First-principles data

## a-InGaZnO₄, O vacancy holding one H (charge 0; as H on metal; the missing O was bonded to 1 In and 3 Zn; nearest metals Zn at 1.7 Å, Zn at 1.9 Å, Zn at 2.6 Å, In at 2.7 Å and Ga at 3.2 Å)
HSE06 on r²SCAN geometries results
remark: not checked against measurements; a learned potential made the glass; this form is never the stable one in HSE06
standard deviation of the whole ESR pattern from In, Ga and H hyperfine splittings: 158.4 mT
standard deviation of the whole ESR pattern from In, Ga and H hyperfine splittings (without the nucleus that adds most): 11.3 mT
participation ratio of the spin (as a share of a cell of about 170 atoms): 0.037

## In-Ga-O in the amorphous phase (In:Ga at. ratio 1:1), O atom (bonded to 3 In and 1 Ga; 2.54 Å from the defect) at an O vacancy holding one H (charge +1; as H on metal; the missing O was bonded to 1 In and 3 Ga; nearest metals Ga at 1.8 Å, In at 2.0 Å, Ga at 2.5 Å, Ga at 2.7 Å and Ga at 3.0 Å)
HSE06 on r²SCAN geometries results
remark: such values missed their lab check; a learned potential made the glass
quadrupole coupling C_Q of ¹⁷O: -2.65 MHz

## GaN (space group P6₃mc), periodically ordered alloy containing 1 In_Ga per 4 Ga lattice sites, hexagonal wurtzite, P3m1-symmetric Ga₃InN₄ cell with no net charge, containing pure In (0001) atomic layers, stretched along [0001], free of lateral and shear stress
r2SCAN results
strain energy (at 14% tensile strain): 205.8 meV/atom
strain energy (at 14.6% tensile strain): 219.7 meV/atom
strain energy (at 15% tensile strain): 229.7 meV/atom
strain energy (at 15.6% tensile strain): 244.4 meV/atom
strain energy (at 16.2% tensile strain): 258.9 meV/atom
strain energy (at 17.5% tensile strain): 285.9 meV/atom

## neutral Se atom interacting with a neutral Y atom in vacuum, lowest electronic state found, head-on collision, vs. center-of-mass energy
scalar-relativistic CCSD(T) results
remark: not checked against measurements
distance of closest approach (at 1000 eV): 0.622 Å
distance of closest approach (at 3000 eV): 0.4413 Å

## reaction W((CH3)3CN)2(N(CH3)2)2* → W((CH3)3CN)2(CH3NCH2)(N(CH3)2)* + H* on W(110)
r²SCAN+rVV10//rev-vdW-DF2 results
remark: the same calculation in rev-vdW-DF2 missed its lab check
activation barrier from the adsorbed reactant: 0.51 eV
energy of the transition state relative to the gas-phase reactant: -4.68 eV

## CO adsorbed on Si(100)-(2×1) with one NH₂ and one H per dimer, all NH₂ on the same side of the row, molecular adsorption, coverage 0.85 nm⁻²
r²SCAN+rVV10 results
remark: at best metastable, as a reacted form is lower in r2SCAN+rVV10
shortest nonbonded distance from adsorbate C to surface H: 2.44 Å
largest change in C-O bond length on adsorption: 0.000 Å

## unsupported 6-cation-layer Hf₀.₅Zr₀.₅O₂ (010) slab cleaved from the centrosymmetric orthorhombic Pbcn phase, indexed with a = 4.9 Å, b = 5.7 Å, c = 5.2 Å, alternating Hf/Zr layers, coverage of 1 H₂O per 26 Å² surface cell on each side
r²SCAN+rVV10 results
remark: not checked against measurements; it may have no barrier to the lower form; sensitive to the arrangement of H; only metastable
spacing between cation layers 1 and 2 (counted from the face with the higher vacuum level): 2.830 Å
spacing between cation layers 2 and 3 (counted from the face with the higher vacuum level): 2.846 Å
spacing between cation layers 3 and 4 (counted from the face with the higher vacuum level): 2.849 Å
spacing between cation layers 4 and 5 (counted from the face with the higher vacuum level): 2.856 Å
spacing between cation layers 5 and 6 (counted from the face with the higher vacuum level): 2.847 Å

## gas-phase reaction Si(CH3)3(NHSi(CH3)3) + C6H5OH → Si(CH3)3(OC6H5) + Si(CH3)3(NH2), second reactant: a molecular model of a phenolic hydroxyl; surface modeled: an oxidised carbon mask, or a resist
transition-state theory with Eckart tunneling on r²SCAN-D4//ωB97X-D3(BJ) results
remark: not checked against measurements; part of the path wasn't followed, so the barrier may be higher
log10 of the rate constant in cm³ molecule⁻¹ s⁻¹ (100 °C, high-pressure limit): -27.0
log10 of the rate constant in cm³ molecule⁻¹ s⁻¹ (200 °C, high-pressure limit): -24.9
log10 of the rate constant in cm³ molecule⁻¹ s⁻¹ (300 °C, high-pressure limit): -23.4
log10 of the rate constant in cm³ molecule⁻¹ s⁻¹ (400 °C, high-pressure limit): -22.4

## gas-phase dissociative ionization e⁻ + RuCpEt(CO) → RuCp(CO) + C2H5⁺ + 2 e⁻
PBE0-D3(BJ)//ωB97X-D3(BJ) results
remark: not checked against measurements
thermochemical threshold energy at 0 K: 11.08 eV

## Ir (space group Fm-3m), freestanding 0.65-nm-diameter nanowire oriented along the [100] direction, 9 atoms per unit cell
r2SCAN results
share of the bulk's bonds lost in the ideal cut (bonds of up to 3.27 Å): 41 %
share of undercoordinated atoms in the ideal cut: 89 %

## a-Al₂O₃ (7.2 OH/nm²), reaction O-[C4H12NSi]* + WCl5 → O-WCl4* + [C4H12NSi]Cl at a full inhibitor layer of bis(dimethylamino)dimethylsilane (bound by SiMe2(NMe2)2 + H* → SiC4H12N* + C2H7N; 1.8 per nm²), less one molecule per cell,, 10 Pa gas pressure, 1.11 nm² cell
transition-state theory on HSE06-D3(BJ)//r²SCAN+rVV10 results
remark: not checked against measurements; an unconfirmed saddle; one patch of a glass that a learned potential made; other bonds change too; the slab has a lower form; with estimated vibrations
log10 of the rate constant of the reaction from the adsorbed state in s⁻¹ (400 °C): 5.3

## beta-Ga₂O₃, O self-interstitial (Oᵢ), charge -1, spin 1/2, about Ci symmetry, nucleus: Ga with 6 O at 1.87 to 2.11 Å, 3.43 Å from the atom with the most spin, mean of 2 alike
r²SCAN on HSE06 geometries results
remark: this charge is never the stable one; the isotropic part lacks core polarization; in a test radical the isotropic part was over 25% off the all-electron value
isotropic ⁶⁹Ga hyperfine coupling a: -21.7 MHz
axial ⁶⁹Ga hyperfine coupling b (A∥ = a + 2b): 0.93 MHz

## TlPdLa (space group P-62m), at the r2SCAN equilibrium geometry
HSE06 results
product ρλ of resistivity and mean free path (constant mean free path, along a): 27.5 ×10⁻¹⁶ Ω m²
product ρλ of resistivity and mean free path (constant mean free path, along c): 11.9 ×10⁻¹⁶ Ω m²
product ρλ of resistivity and mean free path (constant mean free path, from the conductivity's mean over directions): 19.1 ×10⁻¹⁶ Ω m²

## gas-phase ion-pair dissociation e⁻ + TaCl₄I → TaCl₄⁺ + I⁻ + e⁻
PBE0-D3(BJ)//ωB97X-D3(BJ) results
remark: not checked against measurements
thermochemical threshold energy at 0 K: 6.38 eV

## gas-phase ion-pair formation e⁻ + Mo(CO)4(CNMe) → Mo(CO)3(CNMe)⁻ + CO⁺ + e⁻, CNMe: methyl isocyanide
B2GP-PLYP-D3(BJ)//ωB97X-D3(BJ) results
remark: not checked against measurements
thermochemical threshold energy at 0 K: 14.49 eV

## clean (010)-oriented NiSi surface (Pnma convention, b shorter than a and c), surface Ni atom (bonded to 4 Si, and to I of the adsorbate; level with the adsorbate-free surface's top heavy atom; one of 4 alike) beside reacted SiI4 (split into I2Si (on Ni and Si) and 2 × I (on Ni and Si)), surface coverage 0.89 nm⁻²
r²SCAN ΔSCF on r²SCAN+rVV10 geometries results
remark: its lab check passed, but had no case like this; the thin slab distorts; the surface is metastable, as it has a lower form; other products may be lower
core-level Ni 2p3/2 binding-energy shift (relative to the substrate's own line): -0.88 eV
initial-state part of the Ni 2p3/2 shift (relative to the substrate's own line): -0.85 eV
final-state (screening) part of the Ni 2p3/2 shift (relative to the substrate's own line): -0.03 eV

## bare (100) face of TiN, reaction RuO4 → RuO3* + O* at a full inhibitor layer of ethanethiol (bound by EtSH → C2H5S* + ½ H2; 5.0 per nm²), less one molecule per cell,, 1.78 nm² periodic slab model
r²SCAN+rVV10 results
remark: not checked against measurements; its electronic state is in doubt; other bonds change too; the inhibitors move aside, over an unknown barrier
transition-state energy (relative to the separated reactants): -5.65 eV
activation barrier (from the adsorbed state): 1.14 eV
shift of the transition-state energy by the inhibitor (inhibited less uninhibited surface, each at its best site): 1.34 eV
reaction energy (from the separated reactants to the adsorbed products): -5.90 eV

## monoclinic HfO₂(001) (aminated, bridging NH₂: 3.8 nm⁻², bridging OH: 3.8 nm⁻²), reaction NH2* + BuSH → SBu* + NH3 (BuSH = butanethiol), 1.06 nm² periodic slab model
optB88-vdW//r²SCAN+rVV10 results
remark: not checked against measurements; the slab has a lower form
reaction energy (from the separated reactants to the adsorbed products): -0.63 eV
reaction energy (from the separated reactants to the separated products): -0.13 eV
reaction energy (from the separated reactants to the separated products, with the surface annealed): -0.29 eV
desorption energy of the gaseous product: 0.50 eV

## zincblende GaSb, Mg substituting for Ga (Mg_Ga), -1 charge state, 1 × 10²⁰ defects per cm³, excluding phonon scattering by free carriers
HSE06 (partly with r²SCAN force constants) + T-matrix and Boltzmann transport results
remark: the same calculation in r2SCAN missed its lab check on dopants that give free carriers
lattice thermal conductivity at 300 K (with only the defect's mass change): 36.8 W/(m K)

## amorphous mixed oxide of indium, gallium and zinc in the atomic proportions 2:1:1, Ga atom (bonded to 4 O; 3.97 Å from the defect) at an O vacancy holding two H (charge +2; as one H on metal and a hydroxyl; the missing O was bonded to 1 In, 1 Ga and 1 Zn; nearest metals Ga at 1.8 Å, Zn at 2.1 Å, In at 2.1 Å, Ga at 3.0 Å and Zn at 3.6 Å)
LAK on r²SCAN geometries results
remark: such values missed their lab check; a learned potential made the glass; includes a lasting rearrangement of the glass; the sign means little, as η is near 1
quadrupole coupling C_Q of ⁷¹Ga: 18.9 MHz

## gaseous Ru(SiH3)Cp
PBE0-D3(BJ)//ωB97X-D3(BJ) results
energy of the triplet relative to the singlet: 44.7 kJ/mol

## Cu (space group Fm-3m), under [111] uniaxial compressive stress
r2SCAN results
strain energy (at 0.8% compressive strain): 0.6 meV/atom
strain energy (at 2% compressive strain): 3.4 meV/atom
strain energy (at 4% compressive strain): 13.9 meV/atom
strain energy (at 6% compressive strain): 31.8 meV/atom
strain energy (at 8% compressive strain): 57.2 meV/atom
strain energy (at 10% compressive strain): 89.8 meV/atom

## 4H-SiC (space group P63mc), interstitial Mg, in the lowest form on its migration path
HSE06 results
remark: not checked against measurements
relaxation volume (charge +2, Fermi level at the valence band top): 10.0 Å³
relaxation volume (charge +2, Fermi level at the conduction band bottom): 10.8 Å³

## loss of SiCl₃ from cyclo[CH(SiCl₃)CHCHCHCH](a) to give Cp(a) + SiCl₃(a) on δ-phase Ni₂Si (Ni-terminated (100) surface, cell edges b < a < c)
optB88-vdW//rev-vdW-DF2 results
remark: not checked against measurements
reaction energy (each species adsorbed separately): -0.61 eV

## shorted SrRuO₃(001)/BaTiO₃(001)/SrRuO₃(001) MFM stack (tetragonal P4mm ferroelectric, SrO electrode termination), film: 17 cation layers, termination: TiO₂, biaxial strain: -2%, electrodes: SrRuO₃ (cubic perovskite) strained to the film, model: abrupt single-domain
spin-polarized r²SCAN+rVV10 on geometries relaxed without spin results
remark: the same calculation in r2SCAN+rVV10 missed its lab check; sensitive to spin; a band edge is near the Fermi level in r2SCAN+rVV10, so carriers may spill into the film; includes any change in the interface's bonding
change in the electron barrier on polarization switching (pointing away from the electrode minus toward it): 1.09 eV

## bare Ta(110) surface, ordered monolayer of the carboxylic acid C13H26O2 (R-COOH → RCOO* + ½ H2, R = dodecyl)
rev-vdW-DF2 results
remark: not checked against measurements; a small difference, which magnifies errors; at one density or more, a carboxylate has bent over, and binds through its carbon too
reaction energy per added molecule (on going from 3.72 to 4.35 per nm², negative if favourable): -3.8 eV
reaction energy per added molecule (on going from 4.35 to 5.21 per nm², negative if favourable): -0.2 eV

## reaction AlH3(N(CH3)3)* → AlH2(N(CH3)3)* + H* on Al/Ni-terminated NiAl(110) precovered with 1.8 (Cp) per nm², periodic surface cell of 1.64 square nanometres
rev-vdW-DF2 results
Al-H distance in the transition state (breaking bond): 2.43 Å
magnitude of the transition state's imaginary frequency (rigid slab): 388 cm-1
net Bader charge on the adsorbate in the transition state: 0.32 e
zero-point correction to the forward barrier: -0.06 eV

## aqueous SiF₃-OSi(OH)F₂ + H₃PO₄ reaction (Si–O cleavage, SiO₂ cluster model), associative pathway, 3 additional explicit waters, etchant concentration 1 mol/L
ωB97M-V/SMD//B3LYP-D4 results
remark: this method missed its lab check
gas-phase electronic part of the Gibbs energy barrier at 25 °C: 122.6 kJ/mol
continuum solvation part of the Gibbs energy barrier at 25 °C: -83.5 kJ/mol
zero-point part of the Gibbs energy barrier at 25 °C: 4.4 kJ/mol
thermal enthalpy part of the Gibbs energy barrier at 25 °C: -3.0 kJ/mol
entropic (-TΔS) part of the Gibbs energy barrier at 25 °C: 7.2 kJ/mol

## the reaction SiF4* → SiF3* + F* on Mo(111)
harmonic transition-state theory on RPBE//rev-vdW-DF2 results
remark: DFT didn't follow the whole path
log10 of the backward rate constant in s⁻¹ (300 °C, per site at unit coverages): -0.2
log10 of the reaction probability per collision from the gas (300 °C): -5.5

## Σ59 (553)[1-10] symmetric tilt grain boundary in rock-salt HfN
PBEsol results
remark: not checked against measurements; a lower structure may exist; the cut leaves faces that lie above the crystal's plain ones; may depend on the cell's size
work of separation: 3.92 J/m²

## wet-etch step in which F⁻(aq) cleaves the Si-Si bond of SiH₂(OH)-Si(GeH₃)₃ (cluster model of SiGe), associative pathway, 3 additional explicit waters, etchant concentration 1 mol/L
ωB97M-V/SMD//B3LYP-D4 results
remark: this method missed its lab check; in ωB97M-V/SMD it lies below a neighboring minimum, so is no barrier from that side
Gibbs energy of the second transition state relative to the separated reactants (Si-Si breaks, 25 °C): 26.5 kJ/mol

## M-phase (P21/c) ZrO₂ (100) film with 4 layers of metal ions and vacuum on both sides, no adsorbates
r²SCAN+rVV10 results
remark: not checked against measurements; the k-mesh can miss a band edge
ionisation energy (mean of both faces): 7.54 eV
electron affinity (mean of both faces): 3.55 eV
calculated band gap (counting any surface states): 4.0 eV